TiTa2NbC4 (Cm) (-3% biaxial strain in the (010) plane) was studied in DFT-PBEsol, where its cell length a equals 10.04 Å, its b lattice parameter equals 3.180 Å, its cell length c equals 5.239 Å, its density ρ equals 11.11 g/cc, its average nearest-neighbor distance ⟨d$_{NN}$⟩ equals 2.122 Å and its minimum distance from Ti to its nearest neighbors equals 2.111 Å. Within DFT-PBE, CaSrZr$_{2}$O$_{6}$ (Amm2, orthorhombic) is found to have a cell volume per atom of 14.6 Å^3/atom.